DFT results

Ta4Cu2O11 in P2/c / r2SCAN+U / density: 8.18 g/cm³ / energy relative to competing phases: 19 meV/atom
Mo2B in I4/m / DFT-r2SCAN / density: 9.23 g/cm³ / energy relative to competing phases: 19 meV/atom / crystal binding energy relative to isolated atoms: 6.15 eV per atom / density of states at the Fermi level: 0.67 per eV per atom; vs experiment: Mo2B (tetragonal, I4/mcm): density = 9.2 g/cm³ (298 K)
Ge2Te3 in R-3 / r2SCAN+rVV10 / density: 5.23 g/cm³ / energy relative to competing phases: 28 meV/atom / crystal binding energy relative to isolated atoms: 3.15 eV per atom
NaRb2SbSeS3 in Cm / r2SCAN+rVV10 / density: 3.51 g/cm³ / energy relative to competing phases: 6 meV/atom / crystal binding energy relative to isolated atoms: 3.21 eV per atom